{"formula": "tetragonal GdNiO₂", "sg": "P4/mmm", "case": "at 8 GPa", "xc": "PBEsol+U", "density of states N(E) averaged over approximately EF ± 0.2 eV [states/eV per atom]": 0.306, "mean Fermi velocity ⟨vF⟩ [10⁵ m/s]": 5.083, "electron spin polarization in an energy window around EF [%]": 15.01, "highest spin magnetic moment among all atomic sites [Bohr magnetons]": 6.876}
{"formula": "trigonal CsGeO₆Br", "sg": "P312", "xc": "DFT-HSE06", "calculated band-gap energy [eV]": 3.72}
{"formula": "TaNbRu2Cu4", "sg": "Pmm2", "case": "-2% uniaxial strain along [001]", "xc": "DFT-r2SCAN", "cell volume per atom [Å³ per atom]": 13.6}
{"formula": "hexagonal GdPdSn", "sg": "P6̄2m", "xc": "HISS", "density of states N(E) averaged over approximately EF ± 0.2 eV [states/eV per atom]": 0.271, "electron spin polarization in an energy window around EF [%]": -3.57, "highest spin magnetic moment among all atomic sites [Bohr magnetons]": 7.138}
{"formula": "monoclinic C₂₁H₁₂OTe₂", "sg": "P2/c", "xc": "rVV10", "hole conductivity effective mass (directional harmonic mean) [m_e]": 1.048}
{"formula": "Sc3Zn4", "sg": "I4/mmm", "xc": "DFT-PBEsol", "bulk elastic modulus [GPa]": 79}
{"formula": "calcium ferrite-type CaAl2O4", "sg": "Pnma", "xc": "DFT-PBEsol", "calculated band-gap energy [eV]": 4.84}
{"formula": "HfMnO4", "sg": "P21/c", "xc": "DFT-r2SCAN", "ΔEf [eV/atom]": -2.90}
{"formula": "tetragonal MnS", "sg": "P4₂/mnm", "xc": "DFT-PBEsol", "net spin moment [μB per atom]": 0.00}
{"formula": "orthorhombic Cu₂HgSnSe₄", "sg": "Pmm2", "xc": "DFT-r2SCAN", "mass density [g/cm³]": 6.361, "mean nearest-neighbour (NN) spacing [Å]": 2.454, "lab value": "Cu2HgSnSe4 (stannite, I-42m): density 6.531 g/cm³ (300 K, X-ray)"}
{"formula": "monoclinic ZnTiGeO₅", "sg": "C2/c", "xc": "MACE-MPA-0 (machine-learned potential)", "remark": "without LO-TO splitting", "highest optical phonon frequency at Γ [cm-1]": 809}
{"formula": "Cr4CN", "sg": "I-4m2", "xc": "MACE-MPA-0 (machine-learned potential)", "remark": "without LO-TO splitting", "highest optical phonon frequency at Γ [cm-1]": 579}
{"formula": "orthorhombic BaSrZr₂O₆", "sg": "Amm2", "xc": "mBJ", "calculated smallest direct gap [eV]": 4.624}
{"formula": "Pt2In3", "sg": "P-3m1", "case": "-3% uniaxial strain along [0001]", "xc": "vdW-DF-cx", "remark": "doubtful", "elastic strain energy [meV atom⁻¹]": 7.753}
{"formula": "triclinic C₁₆H₄F₆P₂O₂", "sg": "P1̄", "xc": "rVV10", "cell volume per atom [Å³ per atom]": 11.8}
{"formula": "orthorhombic LiAuSe", "sg": "Cmcm", "xc": "BEEF-vdW", "remark": "doubtful: it relaxed to a cell whose proportions differ from the given one's by over 8%", "calculated band-gap energy [eV]": 1.70}
{"formula": "rhombohedral Bi₂RuTiO₆", "sg": "R3̄m", "case": "at 6 GPa", "xc": "HSEsol", "calculated band-gap energy [eV]": 0.65}
{"formula": "monoclinic ZrTi₃O₈", "sg": "Pm", "case": "+1.2% uniaxial strain along [010]", "xc": "DFT-PBEsol", "hole conductivity effective mass (directional harmonic mean) [m_e]": 1.478, "elastic strain energy [meV atom⁻¹]": 1.539, "uniaxial stress (tension positive) [GPa]": 3.582}
{"formula": "tetragonal FeSiAl", "sg": "I4mm", "xc": "DFT-PBEsol", "MCA energy density (+ easy axis, − easy plane) [MJ/m³]": -0.619, "orbital contribution to the magnetic moment of the most magnetic element [Bohr magnetons]": 0.015, "Voigt-Reuss-Hill Poisson ratio ν_VRH": 0.273}
{"formula": "tetragonal Mo₇Pt", "sg": "P4/mmm", "xc": "DFT-PBEsol", "ΔEf [eV/atom]": 0.06}
{"formula": "rhombohedral CdCr₂TiO₆", "sg": "R3", "xc": "DFT-r2SCAN", "net spin moment [μB per atom]": 0.60}
{"formula": "tetragonal AgGa₂PSe₂", "sg": "I4̄m2", "xc": "WC", "calculated band-gap energy [eV]": 0.15}
{"formula": "tetragonal Zn₄GeSTe₄", "sg": "I4mm", "xc": "SevenNet-0 (machine-learned potential)", "remark": "doubtful: it relaxed to a cell whose proportions differ from the given one's by over 8%", "ΔEf [eV/atom]": -0.27}
{"formula": "triclinic C₁₂H₄I₄O₂S₄", "sg": "P1̄", "case": "-0.5% biaxial strain in the (100) plane", "xc": "rVV10", "elastic strain energy [meV atom⁻¹]": 0.140, "mean in-plane stress σ∥ (positive = tensile) [GPa]": -0.197}
{"formula": "trigonal LaBiO₃", "sg": "P3̄m1", "xc": "MACE-MPA-0 (machine-learned potential)", "remark": "without LO-TO splitting", "highest optical phonon frequency at Γ [cm-1]": 504}
{"formula": "rhombohedral ScYAsSb", "sg": "R3m", "xc": "DFT-r2SCAN", "density of states N(E) averaged over approximately EF ± 0.2 eV [states/eV per atom]": 0.132, "Hill shear modulus [GPa]": 47.41, "Hill-averaged Young's modulus [GPa]": 117.6, "elastic stiffness constant C11 [GPa]": 132.5, "elastic stiffness constant C12 [GPa]": 39.45, "elastic stiffness constant C13 [GPa]": 52.47}
{"formula": "monoclinic PdWS₂Se₂", "sg": "C2/m", "xc": "r2SCAN+rVV10", "cell volume per atom [Å³ per atom]": 19.9}
{"formula": "tetragonal In₄SbSe₃", "sg": "I4/mmm", "xc": "MS-PBEl", "density of states N(E) averaged over approximately EF ± 0.2 eV [states/eV per atom]": 0.364}
{"formula": "monoclinic C₄H₈CuN₂O₄", "sg": "P2₁/c", "case": "at 6 GPa", "xc": "MVS", "net spin moment [μB per atom]": 0.05}
{"formula": "tetragonal VTa₈", "sg": "I4/mmm", "xc": "DFT-PBEsol", "mass density [g/cm³]": 16.07, "mean nearest-neighbour (NN) spacing [Å]": 2.783, "unit-cell edge length a [Å]": 9.757, "lattice parameter c [Å]": 3.252, "average distance from the Ta site to its 8 nearest neighbors [Å]": 2.824}
{"formula": "tetragonal PtCu₃", "sg": "P4/nmm", "case": "-1.2% biaxial strain in the (001) plane", "xc": "MEAM (force field)", "cell volume per atom [Å³ per atom]": 12.7}
{"formula": "Pb2AlNbO6", "sg": "Fm-3m", "case": "on the lattice of Ba2AlNbO6", "xc": "SevenNet-l3i5 (machine-learned potential)", "bulk elastic modulus [GPa]": 138}